With DFT (r2SCAN), we obtain for Y<sub>5</sub>Te<sub>7</sub> (#12) a density of 5.72 g/cm³, an energy above competing phases of 44 meV/atom, a cohesive energy of 4.69 eV/atom and a states at Fermi level of 0.21 per eV per atom.
With DFT (r2SCAN), we obtain for Ga<sub>12</sub>NiCe<sub>2</sub> (#125) a density of 7.01 g/cm³, an energy above competing phases of -5 meV/atom, a cohesive energy of 3.56 eV/atom and a states at Fermi level of 0.30 per eV per atom.
With r2SCAN+rVV10, we obtain for paraelectric NbLiO<sub>3</sub> a density of 4.66 g/cm³, an energy above competing phases of 33 meV/atom and a cohesive energy of 6.19 eV/atom. When NbLiO3 (point group 3m, R3c) is measured, the density is 4.7 g/cm³ (single crystal).
With DFT (r2SCAN), we obtain for chalcopyrite CuBS<sub>2</sub> a density of 4.09 g/cm³, an energy above competing phases of -15 meV/atom and a cohesive energy of 4.43 eV/atom.
Calculations on Bi8Sb7AsO32 (P-1) with DFT (r2SCAN) yield a density of 8.33 g/cm³, an energy above competing phases of 22 meV/atom and a cohesive energy of 4.15 eV/atom.
With DFT (r2SCAN), we obtain for Ba2ThO4 (Pbca) a density of 6.77 g/cm³, an energy above competing phases of 27 meV/atom and a cohesive energy of 6.43 eV/atom.
Calculations on RhMgCe (#189) with DFT (r2SCAN) yield a density of 6.82 g/cm³, an energy above competing phases of 22 meV/atom, a cohesive energy of 4.28 eV/atom and a states at Fermi level of 1.17 per eV per atom.
Calculations on Mg<sub>7</sub>Ag<sub>16</sub>TlO<sub>32</sub> (#82) with DFT (r2SCAN) yield a density of 6.68 g/cm³, an energy above competing phases of 81 meV/atom, a cohesive energy of 3.47 eV/atom and a states at Fermi level of 0.16 per eV per atom.
Calculations on Al<sub>2</sub>CuO<sub>4</sub> spinel with DFT (r2SCAN) yield a density of 4.57 g/cm³, an energy above competing phases of 74 meV/atom and a cohesive energy of 5.72 eV/atom. As measured, Al2CuO4 (Fd-3m) has a density of 4.625 g/cm³ (spinel, X-ray density).
Calculations on VInTe<sub>2</sub>O<sub>8</sub> (#14) with r2SCAN+U+rVV10 yield a density of 5.48 g/cm³ and an energy above competing phases of 4 meV/atom. Measurements on it find a density of 5.391 g/cm³ (X-ray density).
Calculations on SrAg2SnSe4 (I222) with r2SCAN+rVV10 yield a density of 5.79 g/cm³, an energy above competing phases of 10 meV/atom and a cohesive energy of 3.62 eV/atom.
With r2SCAN+rVV10, we obtain for Sc<sub>2</sub>CaO<sub>4</sub> (#62) a density of 3.96 g/cm³, an energy above competing phases of -24 meV/atom and a cohesive energy of 6.91 eV/atom. Experimentally, it has a density of 3.89 g/cm³.
With DFT (r2SCAN), we obtain for CoZrGe (#62) a density of 7.90 g/cm³, an energy above competing phases of -53 meV/atom, a cohesive energy of 5.45 eV/atom and a states at Fermi level of 0.64 per eV per atom.
Calculations on AlMn<sub>2</sub>CrB<sub>4</sub> (#47) with DFT (r2SCAN) yield a density of 5.36 g/cm³, an energy above competing phases of -11 meV/atom, a cohesive energy of 5.18 eV/atom and a states at Fermi level of 0.32 per eV per atom.
With DFT (PBEsol), we obtain for InGe<sub>2</sub>Sb (#122) a density of 5.49 g/cm³, an energy above competing phases of 153 meV/atom and a states at Fermi level of 0.05 per eV per atom.
Calculations on Ni<sub>6</sub>Sr<sub>3</sub>As<sub>4</sub>P<sub>2</sub> (#71) with DFT (r2SCAN) yield a density of 6.23 g/cm³, an energy above competing phases of 37 meV/atom, a cohesive energy of 4.22 eV/atom and a states at Fermi level of 0.60 per eV per atom.
Calculations on InZnAsSe (#29) with DFT (r2SCAN) yield a density of 5.42 g/cm³, an energy above competing phases of 33 meV/atom and a cohesive energy of 2.90 eV/atom.
Calculations on Cd<sub>3</sub>Y (#63) with r2SCAN+rVV10 yield a density of 7.73 g/cm³, an energy above competing phases of -23 meV/atom, a cohesive energy of 2.42 eV/atom and a states at Fermi level of 0.45 per eV per atom.
With r2SCAN+U, we obtain for pyrochlore V<sub>2</sub>Lu<sub>2</sub>O<sub>7</sub> a density of 7.71 g/cm³ and an energy above competing phases of 35 meV/atom.
With DFT (r2SCAN), we obtain for Pd<sub>2</sub>KP<sub>4</sub> (#139) a density of 4.57 g/cm³, an energy above competing phases of 68 meV/atom, a cohesive energy of 3.71 eV/atom and a states at Fermi level of 0.37 per eV per atom.
Calculations on cubic Na<sub>3</sub>SbSe<sub>4</sub> with r2SCAN+rVV10 yield a density of 4.12 g/cm³, an energy above competing phases of 0 meV/atom and a cohesive energy of 3.00 eV/atom.
With DFT (r2SCAN), we obtain for Be<sub>2</sub>Ta<sub>5</sub>As (#140) a density of 13.83 g/cm³, an energy above competing phases of -37 meV/atom, a cohesive energy of 6.68 eV/atom and a states at Fermi level of 0.55 per eV per atom.
With DFT (r2SCAN), we obtain for Cs<sub>2</sub>O<sub>2</sub> (#71) a density of 4.70 g/cm³, an energy above competing phases of -62 meV/atom and a cohesive energy of 2.91 eV/atom. In experiments on it, the density is 4.74 g/cm³ (powder, X-ray density).
With DFT (r2SCAN), we obtain for CuPd<sub>72</sub>Si<sub>23</sub> (#1) a density of 9.99 g/cm³, an energy above competing phases of 3 meV/atom, a cohesive energy of 4.82 eV/atom and a states at Fermi level of 0.25 per eV per atom.
Calculations on Ho<sub>2</sub>TeSe<sub>2</sub> (#71) with r2SCAN+rVV10 yield a density of 6.62 g/cm³ and an energy above competing phases of 14 meV/atom.
With r2SCANh, we obtain for Ir<sub>7</sub>MnBi<sub>8</sub>O<sub>32</sub> (#1) a density of 9.96 g/cm³ and an energy above competing phases of 55 meV/atom.
Calculations on BeCd<sub>3</sub>Te<sub>4</sub> (#215) with r2SCAN+rVV10 yield a density of 5.69 g/cm³, an energy above competing phases of 29 meV/atom and a cohesive energy of 2.69 eV/atom.
With DFT (r2SCAN), we obtain for Mg<sub>2</sub>BaP<sub>2</sub> (#164) a density of 3.28 g/cm³, an energy above competing phases of -116 meV/atom and a cohesive energy of 3.58 eV/atom.
Calculations on ZrSc<sub>3</sub>N<sub>4</sub> (#221) with DFT (r2SCAN) yield a density of 5.09 g/cm³, an energy above competing phases of -5 meV/atom, a cohesive energy of 6.77 eV/atom and a states at Fermi level of 0.13 per eV per atom.
Calculations on Cu<sub>3</sub>Y<sub>3</sub>Sb<sub>4</sub> (#1) (NM calculation) with r2SCAN+rVV10 yield a density of 6.93 g/cm³, a cohesive energy of 4.28 eV/atom and a states at Fermi level of 0.092 per eV per atom.
With DFT (r2SCAN), we obtain for Fe<sub>2</sub>MnGe<sub>3</sub> (#65) a density of 7.23 g/cm³, an energy above competing phases of 54 meV/atom, a cohesive energy of 4.07 eV/atom and a states at Fermi level of 0.43 per eV per atom.
With r2SCAN+rVV10, we obtain for Ag<sub>12</sub>Cs<sub>2</sub>Te<sub>7</sub> (#147) a density of 7.43 g/cm³, an energy above competing phases of 21 meV/atom and a cohesive energy of 3.01 eV/atom.